First-principles data

When a neutral Si interstitial in TiSi3O8 (P3) (36-atom cell, from the pure elements) is calculated with r²SCAN, the defect formation enthalpy ΔHf is 3.31 eV. We ran GGA-PBEsol on a neutral Ti-on-Si antisite defect (next to 6 Mo) in hexagonal MoTi2C2Si (P-6m2) (48-atom host supercell, chemical potentials taken from the elemental phases) and found that its defect formation enthalpy ΔHf is 0.26 eV. When a neutral vacancy on the Ge sublattice (site 3 of 3) in tetragonal ZnCu3Ca2Ge4 (P-4m2) (30-atom host supercell, chemical potentials taken from the elemental phases) is calculated with r²SCAN+D3(BJ), the defect formation enthalpy ΔHf is 2.24 eV. We ran r²SCAN+rVV10 on a neutral vacancy on the Pd sublattice (next to 1 Au, 8 Pd and 3 Pt) in monoclinic Au2Pd6Pt (C2/m) (36-atom host supercell, chemical potentials taken from the elemental phases) and found that its defect formation enthalpy ΔHf is 1.35 eV. We ran SevenNet-0 (machine-learned potential) on a neutral H vacancy in Cs3H2Br (P-3m1) (24-atom cell, from the pure elements) and found that its defect formation enthalpy ΔHf is -0.38 eV. We ran SOGGA on a neutral C interstitial in triclinic Sc3Se (P1) (Sc-rich limit, 32-atom supercell) (remark: doubtful: it includes the strain energy of another functional's geometry) and found that its defect formation enthalpy ΔHf is -0.19 eV. When a neutral vacancy on the Sc sublattice (next to 2 As, 1 Se and 3 Te) in monoclinic Sc6As2Te3Se (C2/m) (36-atom host supercell, chemical potentials taken from the elemental phases) is calculated with GGA-PBEsol, the defect formation enthalpy ΔHf is 1.84 eV. When a neutral S self-interstitial in rhombohedral SnZr4S8 (R-3m) (26-atom host supercell, chemical potentials taken from the elemental phases) is calculated with HSE06 (remark: doubtful: it includes the strain energy of another functional's geometry), the defect formation enthalpy ΔHf is 1.08 eV. When a neutral La-on-Zr antisite defect in tetragonal Zr2La2O5Te2 (I4/mmm) (33-atom host supercell, chemical potentials taken from the elemental phases) is calculated with MACE-MPA-0 (machine-learned potential), the defect formation enthalpy ΔHf is -0.75 eV. When a neutral vacancy on the Bi sublattice in hexagonal BiInSc4N2 (P-6m2) (32-atom host supercell, chemical potentials taken from the elemental phases) is calculated with PET-MAD-S 1.6 (machine-learned potential), the defect formation enthalpy ΔHf is 1.29 eV. When a neutral vacancy on the Sn sublattice (site 2 of 2) in a sheet of SnGeSe2 (32-atom host supercell, chemical potentials taken from the elemental phases) is calculated with r²SCAN (remark: doubtful: it includes the strain energy of another functional's geometry), the defect formation enthalpy ΔHf is 1.30 eV. We ran SevenNet-0 (machine-learned potential) on a neutral vacancy on the P sublattice (site 4 of 5) in monoclinic Al2In6P5Sb3 (Pm) (32-atom host supercell, chemical potentials taken from the elemental phases) and found that its defect formation enthalpy ΔHf is 1.51 eV.